Pd5SnSi in P4/mmm, Ge substituting for Si, 1 in 4 by HSE06 => substitution energy 0.60 eV
CdAg₂SiS₄ in Pmn2₁, As replacing Cd, 1 in 4 by PBEsol => substitution energy 2.40 eV
AlFeCrHf in F4̄3m, Zn replacing Fe, 1 in 8 by PBEsol => substitution energy 1.49 eV
Sc₃S₄ in P1̄, Te replacing S (5-fold site), 1 in 16 by r2SCAN+D3(BJ) (remark: doubtful: it includes the strain energy of another functional's geometry) => substitution energy 2.15 eV